Simulation summary

Crystal & Space group & Functional & Formation enthalpy [eV per atom] \\
\hline
ScPO$_4$ & P2$_1$/c, #14 & PBEsol & -2.63 \\